r²SCAN gives LaAg7Al5 (#44) a D(EF) of 0.34 per eV per atom.